Simulation summary

r²SCAN+rVV10 gives a nonpolar o-phase (Pbcn) Hf0.5Zr0.5O2 (001) film with 8 layers of metal ions and vacuum on both sides (indexed on a 5.0 × 5.7 × 5.2 Å cell, Hf and Zr in alternate planes, bare) (remark: this method missed its lab check) a change from the bulk in the spacing between cation layers 1 and 2 (counted from the surface, mean of both faces) of -1.4 %, a change from the bulk in the spacing between cation layers 2 and 3 (counted from the surface, mean of both faces) of 1.2 %, a change from the bulk in the spacing between cation layers 3 and 4 (counted from the surface, mean of both faces) of -0.7 % and a change from the bulk in the spacing between cation layers 4 and 5 (counted from the surface, mean of both faces) of 0.6 %. DFT (PBEsol) gives P21/c HfO2 with 12.5% of the cations replaced by Sc and 12.5% by Ta (stress-free, one quasi-random Hf24Sc4Ta4O64 cell) a mean static permittivity (at fixed strain) of 19.3, a lowest principal static permittivity (at fixed strain) of 15.7, a middle principal static permittivity (at fixed strain) of 19.9 and a highest principal static permittivity (at fixed strain) of 22.2. harmonic transition-state theory on RPBE//rev-vdW-DF2 predicts that the step from cyclo[CCH(O)CHCH2CHCH]* and O* (initial state) to cyclo[CCH(O)CHCHCHCH]* and OH* (final state) on the Ir(211) facet has a log10 of the forward rate constant in s⁻¹ (200 °C, per site at unit coverages) of -0.5, a log10 of the forward rate constant in s⁻¹ (300 °C, per site at unit coverages) of 1.9, a log10 of the forward rate constant in s⁻¹ (400 °C, per site at unit coverages) of 3.6 and a log10 of the backward rate constant in s⁻¹ (300 °C, per site at unit coverages) of -0.7. RPBE//rev-vdW-DF2 gives the surface step RuCl4* + Zn* → RuCl3* + ZnCl* on the (0001) face of ruthenium (remark: this method puts whole depositions too far uphill) a reaction energy (each species adsorbed separately) of 0.00 eV. DFT (r2SCAN) predicts that indium-doped wurtzite GaN (16.7% of cation sites) ((0001) film at +1% biaxial strain, one quasi-random Ga40In8N48 cell) (remark: the same calculation in r2SCAN+rVV10 missed its lab check) has an optical permittivity perpendicular to c of 5.82 and an optical permittivity along c of 5.92. rev-vdW-DF2 predicts that As substituting for one Al atom at a depth of 4.7 Å in Al(111) (remark: this method missed its lab check on pure metals) has a substitution energy (As taken from gaseous AsH3 minus 3/2 H2, Al returned to solid Al) of -0.40 eV. RPBE on rescaled r²SCAN geometries gives a free-standing (111) nanofilm (thickness 1.18 nm) of cubic scandium trialuminide [Pm-3m] (5 atomic layers, with 3.5 Cl atoms/nm² adsorbed in an ordered layer on the top face) (remark: not checked against measurements) an adsorption energy per Cl atom (against ½ Cl2, negative if bound, without zero-point energy) of -2.17 eV. HSE06 on r²SCAN geometries gives bulk SiGe (F-43m) in which P substitutes for 6.25% of the Si (N_P = 1.5×10²¹ cm⁻³) (ordered alloy, periodic array of neutral dopants, at the undoped r2SCAN lattice, no spin-orbit coupling) (remark: not checked against measurements; the sampled k-points may miss some valleys) a Fermi level above the conduction band edge (undoped host with as many electrons in jellium) of 0.376 eV. PBEsol on r²SCAN geometries predicts that substitutional silver on the silicon site in hexagonal tantalum disilicide [P6222] (rich limits set by the pure elements or spontaneous vacancies, ignoring other compounds) (remark: not checked against measurements) has a solution energy (Ta-rich, Ag from bulk Ag) of 1.10 eV and a solution energy (Si-rich, Ag from bulk Ag) of 1.97 eV. ωB97M-V//PBE0-D3(BJ) gives gaseous [CoI2]2 (remark: spin-contaminated; a ground state's spin is unsure) a ground-state spin multiplicity of 1. B2GP-PLYP-D3(BJ)//ωB97X-D3(BJ) predicts that the gas-phase dissociative ionization e⁻ + GeMe(NH2)2 → Ge(NH2)2⁺ + CH3 + 2 e⁻ (remark: not checked against measurements) has a thermochemical threshold energy at 0 K of 9.64 eV. PBE0-D3(BJ)//ωB97X-D3(BJ) gives an intermediate of the gas-phase ligand exchange AlF3 + Al(CH3)3 → Al(CH3)F2 + Al(CH3)2F (singlet, with both the old and the new bonds) (remark: not checked against measurements) an enthalpy at 298 K relative to the separated reactants of -165.8 kJ/mol. r²SCAN-D4/SMD//B3LYP-D4 with no outer waters gives the aqueous equilibrium [Mn(H2O)6]²⁺ + C2H4NO2⁻ ⇌ [Mn(C2H4NO2)(H2O)4]⁺ + 2 H2O (ligand, in any protonation state: glycinate) (remark: the same calculation in ωB97M-V/SMD missed its lab check; the method's mean absolute error on like measurements is 8.8 log units) a log10 of the binding constant at 25 °C of 10.7. one-shot HSE06 on r²SCAN+rVV10 orbitals and geometries gives a suspended 5-cation-layer-thick membrane cut parallel to the (110) plane of polar orthorhombic HfO2 (Pmn2_1) (indexed on a 3.4 × 5.1 × 3.8 Å cell, with 1 HF taken up on each face per 47 Å² cell) (remark: this method missed its lab check; sensitive to the arrangement of H; the k-mesh can miss a band edge) an ionisation energy (from the bulk band edge, mean of both faces) of 8.44 eV. LDA + Kubo-Greenwood on PBEsol geometries predicts that H atoms dispersed at random in the lattice interstices of tetragonal copper dialuminide [I4/mcm] (11.9 per 100 lattice sites, atoms at rest, averaged over directions) (remark: not checked against measurements) has a residual resistivity of 19.9 μΩ cm and a residual resistivity per defect concentration of 1.7 μΩ cm per % of sites. PBEsol on r²SCAN+rVV10 geometries predicts that wurtzite AlN with Sn replacing Al at the 180° domain wall on (10-10) (the zigzag inversion boundary IDB*, charge +1, one defect per 93 Å² of wall) (remark: not checked against measurements; uncorrected for its images' field, which can attract the wall) has a binding energy to the wall (positive if they attract) of 0.014 eV and a size of its energy difference between the two domains of 0.000 eV.